Br/graphene (single atom, free-standing sheet, C₆-ring vacancy with its 6 edge atoms replaced by O), saddle-point configuration for penetration; RPBE-D3(0) on r2SCAN+rVV10 geometries; net spin magnetic moment μ$_{s}$ 0.83 Bohr magnetons
Si0.5Ge0.5(100)-(2×1), with one H on each dimer atom, Al atom (in C2H6Al; bonded to 2 C, and to Ge of the surface) of reacted AlMe3 (split into C2H6Al (on Ge) and CH3 (on Si)), coverage 0.82 per nm²; r2SCAN ΔSCF on r2SCAN+rVV10 geometries (remark: not checked against measurements; one random arrangement of the alloy; other products may be lower); Al 2p3/2 chemical shift referenced to Al bonded to 3 C in trimethylaluminum (TMA) vapor -1.69 eV; initial-state part of the Al 2p3/2 shift (relative to Al bonded to 3 C in gaseous AlMe3) 0.66 eV; final-state (screening) part of the Al 2p3/2 shift (relative to Al bonded to 3 C in gaseous AlMe3) -2.35 eV
ZnInGaO4 (R3m), Er on In's site, ordered model, neutral, 1e20 defects/cm³; HSE06 (partly with r2SCAN force constants) + T-matrix and Boltzmann transport (remark: the same calculation in r2SCAN missed its lab check; the real, disordered material conducts heat much less well); average inverse relaxation time for phonon-defect scattering at 0.5 THz (mass term only) 0.0031 ns⁻¹; average inverse relaxation time for phonon-defect scattering at 1 THz (mass term only) 0.052 ns⁻¹; average inverse relaxation time for phonon-defect scattering at 1.5 THz (mass term only) 0.35 ns⁻¹; average inverse relaxation time for phonon-defect scattering at 2 THz (mass term only) 1.8 ns⁻¹; average inverse relaxation time for phonon-defect scattering at 3 THz (mass term only) 12 ns⁻¹; average inverse relaxation time for phonon-defect scattering at 4 THz (mass term only) 20 ns⁻¹
2H-WSe2 (P63/mmc), O on Se's site next to P on Se's site, 2H polytype, at the measured lattice, charge -1, atom: W with 1 O at 2.07 Å, 1 P at 2.44 Å and 4 Se at 2.52 to 2.56 Å, 2.1 Å from the defect; PBEsol ΔSCF on r2SCAN geometries (remark: such values missed their lab check, which had only other elements); W 4f XPS chemical shift relative to the defect-free host -0.31 eV